First-principles data

[PBEsol+DMFT] Mn4GeS8 in R-3m, neutral Ge interstitial, 26-atom cell: largest long-lived d-shell local moment in the paramagnetic state = 4.119 μB, max. d-shell μ_inst = 4.211 μB
[PBEsol+DMFT] Ni7Sn in P-6m2, hexagonal, neutral vacant nickel site (site 3 of 3), 24-atom cell: largest long-lived d-shell local moment in the paramagnetic state = 0.392 μB, max. d-shell μ_inst = 1.050 μB
[PBEsol+DMFT] Rh4Co in R-3m: largest long-lived d-shell local moment in the paramagnetic state = 0.943 μB, max. d-shell μ_inst = 1.734 μB, m*/m_band = 1.661
[PBEsol+DMFT] Zr3RuAl3Ge2 in P31m, trigonal, indium-for-germanium substitution, 1 in 6: largest long-lived d-shell local moment in the paramagnetic state = 0.000 μB, max. d-shell μ_inst = 1.427 μB
[PBEsol+DMFT] Fe2Co3Ir7 in Cmmm, orthorhombic: largest long-lived d-shell local moment in the paramagnetic state = 1.614 μB, max. d-shell μ_inst = 2.342 μB, m*/m_band = 2.071
[PBEsol+DMFT] (10-11)-oriented Cr2Rh2C surface in R-3m, rhombohedral, 4.7 Å film: largest long-lived d-shell local moment in the paramagnetic state = 0.953 μB, max. d-shell μ_inst = 2.206 μB, m*/m_band = 1.698
[PBEsol+DMFT] (11-20)-oriented MgVN2 surface in R-3m, rhombohedral, 5.8 Å film: largest long-lived d-shell local moment in the paramagnetic state = 0.627 μB, max. d-shell μ_inst = 1.722 μB, m*/m_band = 1.683
[PBEsol+DMFT] Mn2IrCo2CuAl2 in P-4m2, tetragonal: largest long-lived d-shell local moment in the paramagnetic state = 3.486 μB, max. d-shell μ_inst = 3.655 μB
[PBEsol+DMFT] YMn3AlGa3O12 in R-3 (remark: not the ground state): largest long-lived d-shell local moment in the paramagnetic state = 3.957 μB, max. d-shell μ_inst = 4.034 μB
[PBEsol+DMFT] Ca2FeRu3Si2P2 in C2: largest long-lived d-shell local moment in the paramagnetic state = 0.357 μB, max. d-shell μ_inst = 1.706 μB, m*/m_band = 1.217
[PBEsol+DMFT] Cr2CoC in Pnma, orthorhombic: largest long-lived d-shell local moment in the paramagnetic state = 0.223 μB, max. d-shell μ_inst = 1.944 μB, m*/m_band = 1.332
[PBEsol+DMFT] A15 Cr3Rh in Pm-3n, V substituting for Cr, 1 in 24: largest long-lived d-shell local moment in the paramagnetic state = 0.555 μB, max. d-shell μ_inst = 2.108 μB